CsVH3 [P63/mmc] by r2SCAN+rVV10 => crystal density 3.60 g/cc, formation energy ΔEcp relative to the most competing phases -67 meV per atom, E_coh per atom 2.91 eV/atom
B2 SrTe by AFQMC on cohesion (with the RPA's size correction) => auxiliary-field QMC cohesive energy E_coh 3.76 eV/atom, fraction of the cohesive energy due to electron correlation 34 %; vs experiment: SrTe (Fm-3m): cohesive energy 165 kcal/mol, or 3.58 eV per atom